Calculated properties

We ran r2SCAN+rVV10 on CuSe2Cl (space group No. 14) and found that its density-of-states mass of the electrons is 0.95 mₑ, its electron mass in the lightest direction is 0.65 mₑ, its electron mass in the heaviest direction is 1.96 mₑ, its electrons' distance to the next band at their edge is 0.50 eV, its density-of-states mass of the holes is 3.29 mₑ and its hole mass in the lightest direction is 0.99 mₑ.
Experimentally, BaCO3 (witherite, Pnma) has a formation enthalpy of -1213 kJ/mol (298 K). When BaCO3 (space group P63mc) is calculated with PBE, the formation energy is -2.27 eV per atom.